First-principles data

Compound	Symmetry	Case	Functional	Remark	Result
monoclinic HfO2	P21/c	Sc_{Hf}-Zr_{Hf} associate, charge -1, atom: Sc with 7 O at 2.06 to 2.32 Å, part of the defect	PBEsol ΔSCF on r²SCAN geometries	such values missed their lab check, which had only other elements	core-level Sc 2p binding-energy shift (relative to Sc on Hf's site at charge -1) 0.02 eV
HBr/GaP(110) adsorption system with a bare substrate	-	coverage 0.80 per nm², reacted: split into Br (on Ga) and H (on P), 1 Br-H bond opened	RPBE-D3//r²SCAN+rVV10	the same calculation in r2SCAN+rVV10 missed its lab check; other products may be lower	reactive adsorption energy from the gas (negative if exothermic) -1.54 eV
lone W adatom at a square-microfaceted A step on Zr(0001)	-	-	RPBE	the same calculation in r2SCAN+rVV10 missed its lab check on metal adatoms; the adatom is metastable, as it's lower once it enters or rearranges the surface; the slab's magnetism may be an artefact	adsorption energy at the step's foot, from the free atom (negative if bound) -6.394 eV
Si	-	Ga_{Si}-Pt_{Si} associate, charge 0, spin 1/2, about Cs symmetry, nucleus: Si with 3 Si at 2.34 to 2.36 Å and 1 Ga at 2.39 Å, 4.01 Å from the atom with the most spin	HSE	the isotropic part lacks core polarization	isotropic ²⁹Si hyperfine coupling a -28.7 MHz; axial ²⁹Si hyperfine coupling b (A∥ = a + 2b) -5.68 MHz
Si0.5Ge0.5(100)-(2×1) with one H on each dimer atom, then O added at 13.1 per nm²	-	recoil ejection of SiO from the surface, 22.4 eV outward recoil normal to the surface applied to all of SiO including shared ligands, one trajectory, 3 Si-O and 1 O-Si bonds to the surface, Si 4.83 Å below the highest atom, A = 1.22 nm², T = 0 K	r²SCAN molecular dynamics	-	kinetic energy of the SiO along the normal (at 5.53 fs) 18.86 eV; kinetic energy of the SiO along the normal (at 11.58 fs) 13.01 eV; kinetic energy of the SiO along the normal (at 18.76 fs) 8.78 eV; kinetic energy of the SiO along the normal (at 28.63 fs) 5.95 eV; kinetic energy of the SiO along the normal (at 38.99 fs) 4.21 eV; kinetic energy of the SiO along the normal (at 50.54 fs) 3.38 eV
the gas-phase ion-pair formation e⁻ + VCpF → VCp⁺ + F⁻ + e⁻	-	-	PBE0-D3(BJ)//ωB97X-D3(BJ)	not checked against measurements	thermochemical threshold energy at 0 K 8.93 eV
MgO (magnesium oxide)	-	Cu_{Mg} defect, charge 0, spin 1/2, about D4h symmetry	DD-PBE0 on HSE06 geometries	-	net spin on all the Cu atoms 0.81 electrons; net spin on all the Mg atoms 0.00 electrons; net spin on all the O atoms 0.19 electrons
HfZrO4 (hafnium zirconium oxide)	Pc	Ga_{Hf}-La_{Hf} associate, polar orthorhombic phase, Hf and Zr in alternate (001) planes, charge -1, spin 1/2, about C1 symmetry, nucleus: Ga with 4 O at 1.88 to 1.93 Å, part of the defect, 2.81 Å from the atom with the most spin	HSE	this charge is never the stable one; the isotropic part lacks core polarization	isotropic ⁶⁹Ga hyperfine coupling a -39.7 MHz; axial ⁶⁹Ga hyperfine coupling b (A∥ = a + 2b) -0.74 MHz
hydrolytic cleavage in water of the silicon–bromine bond on a halogen-etched silicon surface modeled as a Si(SiH3)3–Br cluster	-	no additional explicit H2O molecules, 1 mol/L etchant, direct route without an adduct	ωB97M-V/SMD//B3LYP-D4	this method missed its lab check	Gibbs energy of the reactant complex relative to the separated reactants (25 °C) 14.9 kJ/mol; Gibbs energy of the product complex relative to the separated reactants (25 °C) 45.5 kJ/mol
Be-doped 4H-SiC (P6₃mc, 1.3×10²¹ cm⁻³, 2.78% of C sites substituted)	-	periodic neutral impurity centers of 3m symmetry, pseudo-cubic site with a first shell of 4 Si, pristine r2SCAN lattice vectors, non-SOC calculation	LAK on r²SCAN geometries	not checked against measurements; another form is close in energy, and other methods may prefer it; the valence band edge is ill-defined	computed mean energy of the majority-spin Be p level in the gap (above the valence band edge) 0.60 eV; computed bottom of the majority-spin Be p level in the gap (above the valence band edge) 0.12 eV; computed top of the majority-spin Be p level in the gap (above the valence band edge) 0.76 eV; filling of the majority-spin Be p level in the gap 100 %; share on Be of the majority-spin Be p level in the gap 28 %
zircon-type ZrSiO4	-	P_{Si}-H_{i} associate, charge -1, spin 1/2, about C1 symmetry, nucleus: P with 1 H at 1.38 Å and 4 O at 1.58 to 1.71 Å, part of the defect, 3.83 Å from the atom with the most spin	DD-PBE0 on HSE06 geometries	this charge is never the stable one	net spin on the atom (in its Voronoi cell) 0.006 electrons
arsenic-vacancy–fluorine complex near the interface of Al2O3-capped cation-terminated In0.5Ga0.5As(001)	-	4.9 Å into In0.5Ga0.5As from interface 1 (cation-terminated top (001) face of In0.5Ga0.5As, in contact with Al2O3)	r²SCAN	one site in one model; includes a wider rearrangement of the stack; not checked against measurements	binding energy (positive if bound) relative to interstitial F 6.6 Å into the In0.5Ga0.5As (Fermi level at the VBM of In0.5Ga0.5As) 1.94 eV; binding energy (positive if bound) relative to interstitial F 6.6 Å into the In0.5Ga0.5As (Fermi level at mid-gap of In0.5Ga0.5As) 1.75 eV; binding energy (positive if bound) relative to interstitial F 6.6 Å into the In0.5Ga0.5As (Fermi level at the CBM of In0.5Ga0.5As) 1.62 eV
pristine monoclinic ZrO2(-111)	-	surface Zr atom (bonded to 6 O, and to N of the adsorbate; 0.8 Å below the adsorbate-free surface's top heavy atom; one of 2 alike) beside intact adsorbed Zr(NMe2)4, adsorbed at an areal density of 0.75/nm²	PBEsol ΔSCF on r²SCAN+rVV10 geometries	its lab check passed, but had no case like this; its calibration, in a metal, may not carry over; at best metastable, as a reacted form is lower; less sure for a transition metal in a compound	core-level Zr 3d5/2 binding energy (from the vacuum level of the adsorbate-free surface, calibrated to one measured line) 186.15 eV
Br2 + AlCl2(SbH2)(H2O) reaction yielding SbH2Br + AlBrCl2(H2O) in water	-	1 M undissociated species in pure water, implicit solvent only	LC-ωPBE-D3(BJ)/SMD//B3LYP-D4	checked against only a few measurements	Gibbs energy of reaction at 25 °C -294.9 kJ/mol
zinc-blende AlSb	-	Bi on Al's site	DD-RSH-CAM	unreliable, as a larger cell changes the relaxation energy greatly	relaxation energy (electron capture at charge +1) 0.14 eV; mean phonon energy (electron capture at charge +1) 27 meV
amorphous In-Ga-Zn oxide (In:Ga:Zn = 4:1:1)	-	Ga atom (bonded to 4 O; 3.90 Å from the defect) at an O vacancy (charge +2; the missing O was bonded to 3 In and 2 Zn; nearest metals In at 2.3 Å, Zn at 2.5 Å, In at 2.5 Å, Zn at 2.5 Å and In at 2.6 Å)	LAK on r²SCAN geometries	such values missed their lab check; a learned potential made the glass; includes a lasting rearrangement of the glass	quadrupole coupling C_Q of ⁷¹Ga 21.0 MHz
S-site Zn in free-standing 2H-WS2 single layer	-	-	r²SCAN+rVV10+SOC	such values missed their lab check	transition level above valence band (+1/0) 0.06 eV; transition level below conduction band (+1/0) 1.65 eV; transition level relative to the vacuum level (+1/0) -5.66 eV; transition level above valence band (0/-1) 1.35 eV; transition level below conduction band (0/-1) 0.36 eV; transition level relative to the vacuum level (0/-1) -4.37 eV
hexagonal TaN (tantalum nitride)	P-6m2	Hf dissolved, rich limits from the elemental reference phases or the onset of spontaneous vacancy formation, neglecting secondary compound phases	RPBE on r²SCAN geometries	the same calculation in r2SCAN missed its lab check	equilibrium activation energy of diffusion by Ta vacancies, from its most stable site (Ta-rich) 6.41 eV; equilibrium activation energy of diffusion by Ta vacancies, from its most stable site (N-rich) 4.52 eV
hexagonal Hf	P63/mmc	Ge_{Hf} defect	PBEsol on r²SCAN geometries	not checked against measurements	solution energy (against bulk Ge) -0.83 eV
luzonite Ga3AlAs4	P-43m	Ru on Al's site, an ordered alloy, with the pure elements as reservoirs	r²SCAN with HSE06 band edges	not checked against measurements	formation energy with Fermi level in mid gap 2.61 eV; most stable charge with Fermi level in mid gap 0.00 e
Ge_Si near the Si4O5N2/Si(001) interface	-	1.4 Å deep in the a-Si4O5N2 layer measured from interface 2, bonded to 1 N and 3 O	r²SCAN	one site in one model; shallow levels aren't counted	stable charge across the gap of Si 0.00 e
alpha-cristobalite SiO2 (101) surface carrying 4.9 × 10¹⁴ single silanols/cm²	-	band of the antisymmetric Ru-C stretch of C bonded to O and Ru (one mode per cell) at the reacting site before the step O-Ru(C5H5)(CO)2* + H2O → O-Ru(OH)(CO)2* + CpH (earlier: RuCpEt(CO)2 binds at O-H and loses Et as C2H6), 1.6 nm² per periodic cell	GGA-PBEsol	such values missed their lab check in r2SCAN+rVV10	harmonic wavenumber 508 cm-1
AlN (aluminum nitride)	-	B_{Al}-Ca_{Al} associate, charge +1, spin 1, about C1 symmetry, nucleus: Al with 4 N at 1.87 to 1.90 Å, 4.31 Å from the atom with the most spin	DD-PBE0 on HSE06 geometries	-	quadrupole coupling eQVzz/h of ²⁷Al 6.66 MHz; net spin on the atom (in its Voronoi cell) -0.005 electrons
cubic RuSi (ruthenium silicide)	Pm-3m	interstitial Ti diffusion	optB86b-vdW on r²SCAN geometries	not checked against measurements	migration barrier (in all three dimensions) 2.05 eV; solution energy at the highest saddle (against bulk Ti) 7.18 eV; energy of the true interstitial above the lowest form, where it takes a host atom's site 1.66 eV; migration barrier as a true interstitial, never resting on a host atom's site 0.61 eV